Simulation summary

The (11-20) face of Li2MgZnN2 (R3m) (slab thickness = 5.2 Å) was studied in r2SCAN+D4, where its VBM depth below vacuum equals 3.8 eV.